Computed values

cubic Li₃In in Fm-3m, cubic | GGA-PBEsol | density of states within about 0.2 eV of the Fermi level 0.392 states/eV per atom | mean Fermi velocity 8.546 10⁵ m/s | shear modulus (Hill average) 15.75 GPa | Young's modulus (Hill average) 39.43 GPa | elastic constant C11 34.89 GPa | elastic constant C12 22.25 GPa
SnSbF in P-6m2, at 8 GPa | GGA-PBEsol | density of states within about 0.2 eV of the Fermi level 0.419 states/eV per atom | mean Fermi velocity 7.603 10⁵ m/s
trigonal TiVS₄ in P-3m1, trigonal | LDA (VWN) | density of states within about 0.2 eV of the Fermi level 0.564 states/eV per atom | spin polarisation near the Fermi level 3.45 % | largest spin moment on one atom 0.230 μB
orthorhombic Nb₄CN₃ in Pmm2, orthorhombic | GGA-PBE | density of states within about 0.2 eV of the Fermi level 0.394 states/eV per atom
cubic indium metal (In) in Im-3m, cubic | GGA-PBEsol | density of states within about 0.2 eV of the Fermi level 0.453 states/eV per atom | mean Fermi velocity 15.36 10⁵ m/s | elastic constant C11 43.03 GPa | elastic constant C12 45.53 GPa | elastic constant C44 12.29 GPa
trigonal ordered SnS₀.₅Se₁.₅ in P3m1, trigonal, same cell size and shape as W₂SSe₃ | r2SCAN+D3(BJ) | density of states within about 0.2 eV of the Fermi level 0.503 states/eV per atom
TaSiGe2 in P-4m2 | GGA-PBE | density of states within about 0.2 eV of the Fermi level 0.763 states/eV per atom | elastic constant C11 84.83 GPa | elastic constant C12 49.87 GPa | elastic constant C13 65.45 GPa | elastic constant C33 127.8 GPa | elastic constant C44 -11.71 GPa
cubic GdMn₂ in F-43m, cubic | LDA (remark: not the ground state) | density of states within about 0.2 eV of the Fermi level 1.758 states/eV per atom | spin polarisation near the Fermi level 29.55 % | largest spin moment on one atom 6.940 μB